{"compound": "SnGeSeTe(11-20) surface", "space_group": "R3m, #160", "system": "4.2 Å film", "method": "DFT (PBEsol)", "ionization potential [eV]": 4.69}
{"compound": "Tl2SeBr6(101) surface", "space_group": "I4/m, #87", "system": "17.7 Å film", "method": "DFT (LDA)", "ionization potential [eV]": 6.83}
{"compound": "Pb6S5Te(110) surface", "space_group": "P2/m, #10", "system": "7.3 Å film", "method": "DFT (LDA)", "ionization potential [eV]": 5.26}
{"compound": "Mg2AgAlS4(100) surface", "space_group": "I-42m, #121", "system": "11.3 Å film", "method": "r2SCAN+rVV10", "ionization potential [eV]": 6.51}
{"compound": "TiVO4(010) surface", "space_group": "Imm2, #44", "system": "3.8 Å film", "method": "hybrid DFT (HSE06)", "remark": "doubtful", "ionization potential [eV]": 6.24}
{"compound": "Pb4CdS5(100) surface", "space_group": "Immm, #71", "system": "4.1 Å film", "method": "rev-vdW-DF2", "remark": "doubtful: the cells may differ in a second way, such as a distortion that only some of them made, so their differences needn't come from the stated change", "ionization potential [eV]": 4.92}
{"compound": "CsCNSe", "space_group": "Pnma", "system": "(010) surface, 9.5 Å film", "method": "HSE12", "ionization potential [eV]": 5.87}
{"compound": "SrH4N2", "space_group": "I41/amd", "system": "(001) surface, 13.6 Å film", "method": "optPBE-vdW", "ionization potential [eV]": 4.06}
{"compound": "ordered GaP0.5As0.5(010) surface", "space_group": "P2_1/m, #11", "system": "9.8 Å film", "method": "MS-B86bl", "ionization potential [eV]": 4.95}
{"compound": "Mg2AgInS4(010) surface", "space_group": "Cm, #8", "system": "8.1 Å film", "method": "r2SCAN+D4", "ionization potential [eV]": 5.89}
{"compound": "ordered W0.4Mo0.6Se2", "space_group": "Cm, #8", "system": "isolated sheet, 1 layer", "method": "r2SCAN-L", "ionization potential [eV]": 5.33}
{"compound": "TeAsI", "space_group": "P2_1/m, #11", "system": "isolated sheet, 4 layers", "method": "HSE06+D3", "ionization potential [eV]": 5.75}
{"compound": "Fr2NaInF6", "space_group": "Fm-3m", "system": "(110) surface, 12.7 Å film", "method": "r2SCAN+SOC", "ionization potential [eV]": 7.74}
{"compound": "SrTe", "space_group": "P63/mmc", "system": "(10-10) surface, 4.0 Å film", "method": "hybrid DFT (HSE06)", "ionization potential [eV]": 5.01}
{"compound": "orthorhombic silver gallium disulfide(010) surface", "system": "11.9 Å film", "method": "DFT (LDA)", "ionization potential [eV]": 6.02}
{"compound": "BeZnTe2(110) surface", "space_group": "I-42d, #122", "system": "6.2 Å film", "method": "DFT (r2SCAN)", "ionization potential [eV]": 5.62}
{"compound": "ScSe2", "system": "zirconium on the scandium site (Zr_Sc) in a sheet, 1 in 12", "method": "HISS", "ionization potential [eV]": 6.55}
{"compound": "CsAlH2", "space_group": "Cmcm", "system": "(100) surface, 11.9 Å film", "method": "vdW-DF3-opt2", "ionization potential [eV]": 2.41}
{"compound": "K2TlPO4(100) surface", "space_group": "Imm2, #44", "system": "11.3 Å film", "method": "DFT (PBEsol)", "ionization potential [eV]": 4.76}
{"compound": "Bi3InSb2Te9", "space_group": "Cm, #8", "system": "isolated sheet, 2 layers", "method": "r2SCAN+D3(BJ)+SOC", "remark": "doubtful", "ionization potential [eV]": 5.19}
{"compound": "AgBSe2", "space_group": "P-1", "system": "sheet, 2 layers", "method": "r2SCAN+D3(BJ)", "ionization potential [eV]": 5.69}
{"compound": "Na4HgP2(11-20) surface", "space_group": "R-3m, #166", "system": "9.9 Å film", "method": "revTPSS", "ionization potential [eV]": 3.49}
{"compound": "KCl2", "space_group": "C2/m", "system": "(001) surface, 8.8 Å film", "method": "DFT (r2SCAN)", "ionization potential [eV]": 7.38}
{"compound": "orthorhombic silicon diarsenide", "system": "isolated sheet, 3 layers", "method": "HISS", "ionization potential [eV]": 5.71}
{"compound": "KCuCl2", "system": "(11-20)-oriented film, about 10 Å thick (on the ordered crystal's own axes), with Na for the outermost K", "method": "DFT (PBEsol)", "ionization potential [eV]": 5.65}
{"compound": "SbSeCl", "space_group": "P21/m", "system": "sheet, 1 layer", "method": "r2SCAN+D3(BJ)", "remark": "doubtful: it relaxed to a cell whose proportions differ from the given one's by over 8%", "ionization potential [eV]": 6.75}
{"compound": "Pb2SnS3", "system": "(100)-oriented film, about 8 Å thick ({110} on the underlying cubic axes), with Zn for the outermost Pb", "method": "HISS+SOC", "ionization potential [eV]": 5.48}
{"compound": "Ag2HgSI2(100) surface", "space_group": "Cmc2_1, #36", "system": "13.6 Å film", "method": "DFT (r2SCAN)", "ionization potential [eV]": 6.17}
{"compound": "Ga2AlAsSe3(010) surface", "space_group": "Cm, #8", "system": "3.9 Å film", "method": "r2SCAN+D3(BJ)-ATM", "ionization potential [eV]": 6.24}
{"compound": "IrNiO4", "space_group": "I41md", "system": "(110) surface, 8.8 Å film", "method": "hybrid DFT (HSE06)", "remark": "doubtful", "ionization potential [eV]": 7.15}
{"compound": "CdZn3Se2Te2", "space_group": "R3m", "system": "(11-20) surface, 8.4 Å film", "method": "vdW-DF3-opt1", "ionization potential [eV]": 5.59}
{"compound": "CsRbCaCl4(100) surface", "space_group": "I4mm, #107", "system": "5.3 Å film", "method": "DFT (r2SCAN)", "ionization potential [eV]": 6.66}